DFT results

| Compound | Space group | System | Functional | Remark | Result |
|---|---|---|---|---|---|
| BiCrS3 | P-1 | Pb-on-Bi substitution (Pb(Bi)), site fraction 1/6 | r2SCAN | doubtful: the moment doesn't fit the electron count, so bands are partly filled on this k-mesh | total magnetization of the cell 17.32 Bohr magnetons; maximum atom-resolved spin moment 2.945 Bohr magnetons |
| Ag6Cu(11-20) | R-3 | film thickness 3.7 Å | r2SCAN+rVV10 | - | surface formation energy 1.37 J m-2 |
| CsH | P6_3/mmc | neutral H vacancy defect (Vac(H)), Cs-rich case, periodic cell with 36 atoms | PBEsol | - | formation enthalpy 0.43 eV |
| YSc4In3N8 | P2/m | Ca-on-Sc substitution (Ca(Sc)) (site 2 of 2), site fraction 1/12 | SevenNet-l3i5 (machine-learned potential) | - | substitutional energy 1.83 eV |
| V2NiSi2 | C2/m | - | PBEsol | - | average DOS within approximately ±0.2 eV of the Fermi level 0.490 states/eV per atom; modulus of rigidity (Hill average) 82.62 GPa; Hill Young's modulus EH 217.9 GPa; Poisson's ratio νH in the Hill approximation 0.319; aggregate compressional wave velocity VP 7.324 km/s; aggregate shear-wave velocity VS 3.777 km/s |
| Ta2CrFe | Pm-3m | - | r2SCAN | - | a-axis length 6.135 Å; mass density 13.51 g cm⁻³; nearest-neighbor distance averaged over all atoms 2.654 Å; mean interatomic distance between chromium and its 8 nearest neighbouring atoms 2.659 Å |
| Pd2AgCu3 | P4/mmm | - | r2SCAN+rVV10+SOC | - | formation energy -0.07 eV/atom |
| SrMg2I6 | C2/m | two-dimensional crystal, 2 layers thick | HSE06+D3 | - | calculated band-gap energy 4.51 eV |
| SnSiGe2 | C222 | Pb substituting for Si (site 2 of 2), 8.33% Pb | HSE06 | - | a-axis length 5.865 Å; lattice parameter b 17.50 Å; cell length c 5.863 Å; average nearest-neighbor distance at the 4-coordinate dopant site 2.655 Å; relative change in volume per atom 1.595 % |
| Ni2Cu | C2/c | (001) surface, 6.1 Å film | EAM (force field) | - | surface formation energy 1.63 J m-2 |
| Ba3Ag2 | R-3 | Li-on-Ag substitution (Li(Ag)), site fraction 1/12 | optB88-vdW | doubtful: it includes the strain energy of another functional's geometry | substitutional energy 0.87 eV |
| Sr2CdSb2(010) | Cmc2_1 | film thickness 8.8 Å | MS0 | - | conduction band minimum below the vacuum level 2.17 eV |
| Cd5ZnS4Se2 | P1 | Cl-on-S substitution (Cl(S)) (site 1 of 4), site fraction 1/8 | r2SCAN | - | substitutional energy 0.84 eV |
| Cs3RbBa4As2Sb2 | I4mm | - | LDA | - | effective mass of electrons 0.22 m0 |
| Cd2SiGePAs3 | P1 | - | PET-MAD-S 1.6+D3(BJ) (machine-learned potential) | - | bulk elastic modulus 68 GPa |
| Pt5Al(110) | C2/m | film thickness 10.9 Å | r2SCAN+SOC | - | average DOS within approximately ±0.2 eV of the Fermi level 0.845 states/eV per atom |